Computed values

Calculations on YSc2Ag [Pnma, No. 62] with r2SCAN yield an imaginary part of the dielectric constant due to interband transitions at 0.5 eV of 61, an imaginary part of the dielectric constant due to interband transitions at 0.75 eV of 42, an imaginary part of the dielectric constant due to interband transitions at 1 eV of 40, an imaginary part of the dielectric constant due to interband transitions at 1.25 eV of 29, an imaginary part of the dielectric constant due to interband transitions at 1.5 eV of 24 and an imaginary part of the dielectric constant due to interband transitions at 2 eV of 18. Calculations on Ti2Ta [P6/mmm] with r2SCAN yield an imaginary part of the dielectric constant due to interband transitions at 3 eV of 16 and an imaginary part of the dielectric constant due to interband transitions at 5 eV of 9.7. Calculations on ZrTaMo2 [Imm2] with r2SCAN yield an imaginary part of the dielectric constant due to interband transitions at 3 eV of 22 and an imaginary part of the dielectric constant due to interband transitions at 5 eV of 16. Calculations on W3Al4Ge2 [C2] with r2SCAN yield an imaginary part of the dielectric constant due to interband transitions at 3 eV of 14 and an imaginary part of the dielectric constant due to interband transitions at 5 eV of 19. Calculations on Cu6Ga6Sn [Immm, No. 71] with r2SCAN yield an imaginary part of the dielectric constant due to interband transitions at 3 eV of 12 and an imaginary part of the dielectric constant due to interband transitions at 5 eV of 5.9. With r2SCAN, we obtain for YbBe2Si2 [P4/nmm, No. 129] an imaginary part of the dielectric constant due to interband transitions at 0.5 eV of 35, an imaginary part of the dielectric constant due to interband transitions at 0.75 eV of 37, an imaginary part of the dielectric constant due to interband transitions at 1 eV of 52, an imaginary part of the dielectric constant due to interband transitions at 1.25 eV of 21, an imaginary part of the dielectric constant due to interband transitions at 1.5 eV of 19 and an imaginary part of the dielectric constant due to interband transitions at 2 eV of 21. Calculations on Tb2Pd2Sn [P4/mbm, No. 127] with r2SCAN yield an imaginary part of the dielectric constant due to interband transitions at 0.5 eV of 52, an imaginary part of the dielectric constant due to interband transitions at 0.75 eV of 50, an imaginary part of the dielectric constant due to interband transitions at 1 eV of 35, an imaginary part of the dielectric constant due to interband transitions at 1.25 eV of 22, an imaginary part of the dielectric constant due to interband transitions at 1.5 eV of 16 and an imaginary part of the dielectric constant due to interband transitions at 2 eV of 16. With r2SCAN, we obtain for Ca2Ni4GaSn3 [P-4m2] an imaginary part of the dielectric constant due to interband transitions at 3 eV of 7.6 and an imaginary part of the dielectric constant due to interband transitions at 5 eV of 6.2. With r2SCAN, we obtain for CaNiCuP2 [I-4m2, No. 119] an imaginary part of the dielectric constant due to interband transitions at 3 eV of 10 and an imaginary part of the dielectric constant due to interband transitions at 5 eV of 7.1. With r2SCAN, we obtain for Sr2Pt3ZnAs4 [P-4m2, No. 115] an imaginary part of the dielectric constant due to interband transitions at 3 eV of 9.3 and an imaginary part of the dielectric constant due to interband transitions at 5 eV of 8.4. Calculations on ScMgHfFe [P4mm, No. 99] with r2SCAN yield an imaginary part of the dielectric constant due to interband transitions at 3 eV of 13 and an imaginary part of the dielectric constant due to interband transitions at 5 eV of 7.3. Calculations on MgPt3O8 [R-3m, No. 166] with r²SCAN+rVV10 yield an imaginary part of the dielectric constant due to interband transitions at 0.5 eV of 19, an imaginary part of the dielectric constant due to interband transitions at 0.75 eV of 6.4, an imaginary part of the dielectric constant due to interband transitions at 1 eV of 4.2, an imaginary part of the dielectric constant due to interband transitions at 1.25 eV of 4.0, an imaginary part of the dielectric constant due to interband transitions at 1.5 eV of 2.7 and an imaginary part of the dielectric constant due to interband transitions at 2 eV of 1.8. With r2SCAN, we obtain for Ba4PtAu2 [C2/m, No. 12] an imaginary part of the dielectric constant due to interband transitions at 3 eV of 3.9 and an imaginary part of the dielectric constant due to interband transitions at 5 eV of 4.1. With r2SCAN, we obtain for TiV2 [P63/mmc] an imaginary part of the dielectric constant due to interband transitions at 3 eV of 21 and an imaginary part of the dielectric constant due to interband transitions at 5 eV of 7.9. Calculations on IrAl3 [Cmcm] with r2SCAN yield an imaginary part of the dielectric constant due to interband transitions at 3 eV of 19 and an imaginary part of the dielectric constant due to interband transitions at 5 eV of 13. With r2SCAN, we obtain for Y6Ni2Ga [Immm, No. 71] an imaginary part of the dielectric constant due to interband transitions at 3 eV of 12 and an imaginary part of the dielectric constant due to interband transitions at 5 eV of 5.2. With r2SCAN, we obtain for Ti2TaAlC2 [P6_3/mmc, No. 194] an imaginary part of the dielectric constant due to interband transitions at 0.5 eV of 54, an imaginary part of the dielectric constant due to interband transitions at 0.75 eV of 34, an imaginary part of the dielectric constant due to interband transitions at 1 eV of 26, an imaginary part of the dielectric constant due to interband transitions at 1.25 eV of 24, an imaginary part of the dielectric constant due to interband transitions at 1.5 eV of 29 and an imaginary part of the dielectric constant due to interband transitions at 2 eV of 17. Calculations on La2BiSb [R-3m, No. 166] with r²SCAN+rVV10 yield an imaginary part of the dielectric constant due to interband transitions at 0.5 eV of 5.6, an imaginary part of the dielectric constant due to interband transitions at 0.75 eV of 12, an imaginary part of the dielectric constant due to interband transitions at 1 eV of 12, an imaginary part of the dielectric constant due to interband transitions at 1.25 eV of 13, an imaginary part of the dielectric constant due to interband transitions at 1.5 eV of 12 and an imaginary part of the dielectric constant due to interband transitions at 2 eV of 9.3. Calculations on La2PdZn3 [Fmmm] with r2SCAN yield an imaginary part of the dielectric constant due to interband transitions at 3 eV of 7.9 and an imaginary part of the dielectric constant due to interband transitions at 5 eV of 5.9. Calculations on CaPd2Zn3 [Cmcm, No. 63] with r2SCAN yield an imaginary part of the dielectric constant due to interband transitions at 0.5 eV of 108, an imaginary part of the dielectric constant due to interband transitions at 0.75 eV of 51, an imaginary part of the dielectric constant due to interband transitions at 1 eV of 31, an imaginary part of the dielectric constant due to interband transitions at 1.25 eV of 22, an imaginary part of the dielectric constant due to interband transitions at 1.5 eV of 15 and an imaginary part of the dielectric constant due to interband transitions at 2 eV of 11. Calculations on Nb6InSn [Pm-3] with r2SCAN yield an imaginary part of the dielectric constant due to interband transitions at 0.5 eV of 104, an imaginary part of the dielectric constant due to interband transitions at 0.75 eV of 47, an imaginary part of the dielectric constant due to interband transitions at 1 eV of 28, an imaginary part of the dielectric constant due to interband transitions at 1.25 eV of 32, an imaginary part of the dielectric constant due to interband transitions at 1.5 eV of 32 and an imaginary part of the dielectric constant due to interband transitions at 2 eV of 26. Calculations on Pd2TiIn [P6_3/mmc, No. 194] with r2SCAN yield an imaginary part of the dielectric constant due to interband transitions at 0.5 eV of 17, an imaginary part of the dielectric constant due to interband transitions at 0.75 eV of 43, an imaginary part of the dielectric constant due to interband transitions at 1 eV of 43, an imaginary part of the dielectric constant due to interband transitions at 1.25 eV of 31, an imaginary part of the dielectric constant due to interband transitions at 1.5 eV of 29 and an imaginary part of the dielectric constant due to interband transitions at 2 eV of 19. With r2SCAN, we obtain for Ba3Pt4In4 [Immm, No. 71] an imaginary part of the dielectric constant due to interband transitions at 3 eV of 16 and an imaginary part of the dielectric constant due to interband transitions at 5 eV of 4.8. Calculations on Ca2Pd4AgSn3 [P-4m2, No. 115] with r2SCAN yield an imaginary part of the dielectric constant due to interband transitions at 0.5 eV of 73, an imaginary part of the dielectric constant due to interband transitions at 0.75 eV of 47, an imaginary part of the dielectric constant due to interband transitions at 1 eV of 27, an imaginary part of the dielectric constant due to interband transitions at 1.25 eV of 26, an imaginary part of the dielectric constant due to interband transitions at 1.5 eV of 14 and an imaginary part of the dielectric constant due to interband transitions at 2 eV of 8.3.